Computed values

crystal	symmetry	theory	WB–TaB mixing energy (Cmcm endmembers as reference) [meV atom⁻¹]
B$_{4}$TaW$_{3}$	Cm	RPA@r²SCAN	-11.85